Calculated properties

We ran DFT-r2SCAN on BaVO2(SeO3)F in Pbca and found that its electric field gradient V$_{zz}$ at Ba is -9.57 ×10²¹ V/m², its electric field gradient asymmetry η at the barium nucleus is 0.43, its magnitude of C$_{Q}$(Ba) is 54.6 MHz, its highest Ba NQR frequency is 28.1 MHz, its electric field gradient V$_{zz}$ at V is -6.83 ×10²¹ V/m² and its electric field gradient asymmetry η at the vanadium nucleus is 0.66.

When monoclinic Rh$_{6}$Ni$_{5}$W in C2/m is calculated with DFT-r2SCAN, the E$_{form}$ is -0.03 eV atom⁻¹.

We ran DFT-r2SCAN on Rb3ScO3 in C2/m and found that its E$_{form}$ is -2.19 eV atom⁻¹.

We ran r2SCAN+rVV10 shifted to the HSE06 gap on triclinic C$_{14}$H$_{15}$ClO$_{2}$S in P-1 and found that its refractive index in the long-wavelength limit is 1.78, its high-frequency dielectric constant is 3.17, its optical constant n at 589 nm is 1.82, its Δn (long-wavelength limit) is 0.280, its 589 nm birefringence is 0.324 and its ν$_{d}$ is 25.

When orthorhombic Zn$_{2}$PtHf in Cmcm is calculated with DFT-r2SCAN, the imaginary part of the interband dielectric function at 3 eV is 12 and the imaginary part of the interband dielectric function at 5 eV is 7.3.

We ran r2SCAN+rVV10 on triclinic C$_{14}$H$_{10}$O$_{2}$N$_{2}$Cl$_{2}$ in P-1 and found that its average electron effective mass is 1.40 m_e.

We ran DFT-r2SCAN on tetragonal NiLaAsN in P4/nmm and found that its magnitude of C$_{Q}$(Ni) is 3.00 MHz, its highest Ni NQR frequency is 1.50 MHz, its electric field gradient V$_{zz}$ at As is 15.8 ×10²¹ V/m², its electric field gradient asymmetry η at the arsenic nucleus is 0.00, its magnitude of C$_{Q}$(As) is 119 MHz and its highest As NQR frequency is 59.6 MHz.

We ran r2SCAN shifted to the HSE06 gap on Sn3PS4F3 in R3 and found that its direct absorption edge (α = 1 μm⁻¹) is 3.42 eV, its theoretical absorption onset relative to the band gap is 0.25 eV, its direct absorption edge (α = 10 μm⁻¹) is 4.00 eV, its α$_{dir}$(589 nm) is 0.00 per μm and its ideal solar cell efficiency for a 0.5 μm thick absorber with direct absorption only is 1.4 %.

We ran DFT-r2SCAN on monoclinic ScP$_{3}$O$_{9}$ in Cc and found that its first-neighbor distance r(P–O) is 1.48 Å and its first-neighbor distance r(Sc–O) is 2.06 Å.

We ran DFT-r2SCAN on tetragonal Ru$_{5}$MnV$_{2}$ in I4/mmm and found that its elastic modulus c$_{11}$ is 402 GPa, its elastic modulus c$_{12}$ is 108 GPa, its elastic modulus c$_{13}$ is 236 GPa, its elastic modulus c$_{33}$ is 282 GPa, its elastic modulus c$_{44}$ is 149 GPa and its elastic modulus c$_{66}$ is 65.3 GPa.

When CsHg3F9 in P6/mmm is calculated with DFT-r2SCAN, the L* is 50, the color coordinate a* is 12, the colour coordinate b* is 34 and the CIELAB chroma C* is 36.

We ran DFT-r2SCAN on Sr2AgHfS5 in Cmc21 and found that its average atomic basin volume of silver from Bader analysis is 19.9 Å³, its average atomic basin volume of strontium from Bader analysis is 18.6 Å³, its average atomic basin volume of hafnium from Bader analysis is 12.6 Å³ and its average atomic basin volume of sulfur from Bader analysis is 27.7 Å³.

We ran DFT-r2SCAN on monoclinic YHF$_{10}$B$_{2}$ in P2$_{1}$/m and found that its Bader partial charge averaged over Y sites is 2.49 e, its Bader partial charge averaged over B sites is 2.53 e, its Bader partial charge averaged over H sites is 0.77 e and its Bader partial charge averaged over F sites is -0.83 e.

We ran DFT-HSE06 on rhombohedral Zn$_{4}$NaP$_{3}$ in R-3m and found that its theoretical smallest direct band-gap energy E$_{g}$,dir is 1.60 eV and its theoretical band gap with SOC is 1.16 eV.

We ran DFT-r2SCAN on cubic InPt$_{7}$ in Fm-3m and found that its imaginary part of the interband dielectric function at 0.5 eV is 166, its imaginary part of the interband dielectric function at 0.75 eV is 57, its imaginary part of the interband dielectric function at 1 eV is 47, its imaginary part of the interband dielectric function at 1.25 eV is 38, its imaginary part of the interband dielectric function at 1.5 eV is 25 and its imaginary part of the interband dielectric function at 2 eV is 16.

We ran r2SCAN+rVV10 on triclinic KP$_{15}$ in P-1 and found that its Bader partial charge averaged over K sites is 0.81 e and its Bader partial charge averaged over P sites is -0.05 e.